First-principles data

crystal; space group; theory; result; expt.
Rb₂PaTaSe₆; Fm-3m, no. 225; r2SCAN+rVV10; "density 5.95 g/cm³; energy above competing phases 82 meV/atom; cohesive energy 4.55 eV/atom"; -
Na₂HgCl₄; Cmmm, no. 65; r2SCAN+rVV10; calculated band gap 2.89 eV; -
ScNiP; P-62m; DFT (r2SCAN); "density 5.37 g/cm³; cohesive energy 5.25 eV/atom; states at Fermi level 0.32 per eV per atom"; -
CsGaBr₃; R-3m, no. 166; rev-vdW-DF2; volume 38.4 Å³ per atom; -
Pt3Cd; Pm-3m; DFT (r2SCAN); volume 16.0 Å³ per atom; -
Ta₃Nb₃InSn; R3, no. 146; DFT-PBE; "density 11.59 g/cm³; energy above competing phases 75 meV/atom; cohesive energy 6.37 eV/atom; states at Fermi level 1.31 per eV per atom"; -
Eu₂SiO₄; Cmc2₁, no. 36; the learned potential PET-OMATPES, at its own relaxed structure and not DFT's; "volume, as a learned potential alone relaxes it 14.53 Å³ per atom; formation energy, as a learned potential alone relaxes it -3.135 eV per atom; energy above rivals, as a learned potential alone relaxes it 35 meV per atom"; -
PbSc2S4; Pnma; r2SCAN+rVV10; "density 4.71 g/cm³; energy above competing phases -13 meV/atom; cohesive energy 5.19 eV/atom"; PbSc2S4 (orthorhombic): density 4.711 g/cm³ (X-ray density)